* Rb2SnBr5Cl in I4mm: PET-OMat-S+D3(BJ) (machine-learned potential) highest zone-center phonon frequency of the computed cell 267.7 cm^-1, formation energy referenced to the Fm3̄m phases of Rb₂SnBr₆ and Rb₂SnCl₆ 2.691 meV per atom
* Al3 As1 Sb2 in I4̄m2: PET-OMAD-S (machine-learned potential) incompressibility 54 GPa